Calculated properties

r2SCAN+rVV10 predicts that a ferroelectric Pca2_1 HfO2(001) film sandwiched between Mo(110) electrodes under short-circuit conditions (8 cation planes thick, bcc Mo strained to fit the film, abrupt single-domain model, polarization counted from cubic fluorite, with 1/2 N added for each outermost cation at its top interface, polarized toward the top interface, at the interface that the polarization points toward) (remark: not checked against measurements) has a density of atomic contacts across the interface between film-side N and electrode-side Mo of 11.5 per nm², a minimum distance between N in the film and Mo in the electrode of 2.04 Å, a mean contact distance between the film's nitrogen and the electrode's molybdenum atoms of 2.13 Å, a density of atomic contacts across the interface between film-side O and electrode-side Mo of 12.7 per nm², a minimum distance between O in the film and Mo in the electrode of 2.13 Å and a mean contact distance between the film's oxygen and the electrode's molybdenum atoms of 2.21 Å.